RuAl (Pm-3m), randomly placed Ar atoms on Ru sites, 2.8 per 100 lattice sites, or 6% of the Ru sites; r2SCAN on PBEsol geometries; density of states at the Fermi level 0.70 states/(eV atom)
intermetallic CuAl2 (I4/mcm), suspended (100)-oriented film, 0.8 nm in thickness,, 8 atomic layers, Al termination on both faces, as-cut d_12 = 1.09 Å to the subsurface Al layer, ordered H overlayer on the top face, coverage 3.5 atoms nm⁻²; RPBE on rescaled r2SCAN geometries; Fermi-level DOS normalized per conductor atom 0.357 states/(eV atom)
Co2Si (Pnma), randomly placed interstitial O atoms, 12.0 per 100 lattice sites, begun with parallel moments; PBEsol (remark: any ferromagnetism of this host is weak, and may not be real); density of states at the Fermi level 0.76 states/(eV atom)
amorphous-phase Al2La, amorphized by a melt-quench cycle; r2SCAN on PBEsol geometries (remark: a learned potential made the glass); N(E_F) 0.58 states/(eV atom); energy above the Fd-3m crystal 0.229 eV/atom
TiN (Fm-3m), randomly placed W atoms on Ti sites, 12.0 per 100 lattice sites, or 24% of the Ti sites; PBEsol; density of states at the Fermi level 0.39 states/(eV atom)
tantalum carbide (TaC) (Fm-3m), free-standing [110] nanowire (d = 1.27 nm), modeled as a periodic Ta18C18 cell of 36 atoms; PBEsol on rescaled r2SCAN geometries (remark: functionals differ widely on its moments; its moments gain little, and may vanish with more k-points); density of states at the Fermi level 0.417 states/(eV atom)
hafnium silicide (HfSi2) (Cmcm), suspended (010)-oriented film, 3.16 nm in thickness,, 21 atomic layers thick, Si surface and Hf subsurface layers on each side, 2.10 Å apart before relaxation; r²SCAN; density of states at the Fermi level 0.245 states/(eV atom)
Co (Fm-3m), free-standing [100] nanowire (d = 1 nm), 26 atoms in one repeat length; PBEsol (remark: a lower magnetic state may have been missed); density of states at the Fermi level 1.13 states/(eV atom)
Mo (Im-3m), gallium atoms randomly occupying molybdenum lattice sites, 12.0 for every 100 atomic sites of the perfect crystal; LDA on PBEsol geometries; density of states at the Fermi level 0.60 states/(eV atom)
tantalum nitride (TaN) (Fm-3m), free-standing [100] nanowire (d = 0.99 nm), modeled as a periodic Ta16N16 cell of 32 atoms; r²SCAN (remark: magnetic here, unlike the bulk, perhaps spuriously; functionals differ widely on its moments); density of states at the Fermi level 0.343 states/(eV atom)
TaAs (I41md), free-standing 1.17 nm thick (001) film, 8 atomic layers, unlike faces with the top one Ta-terminated, with 8.4 O atoms/nm² adsorbed in an ordered layer on the top face; PBEsol + non-self-consistent spin-orbit coupling on rescaled r2SCAN geometries; Fermi-level DOS normalized per conductor atom 0.298 states/(eV atom)
niobium arsenide (NbAs) (I41md), suspended (112)-oriented film, 0.68 nm in thickness,, 6 atomic layers thick, inequivalent surfaces, Nb-terminated top covered by an ordered hydrogen overlayer at 3.2 atoms nm⁻²; r²SCAN (remark: magnetic here, unlike the bulk, perhaps spuriously; functionals differ widely on its moments); density of states at the Fermi level (per atom of the conductor, broadened, with the Fermi level inside its gap) 0.0726 states/(eV atom)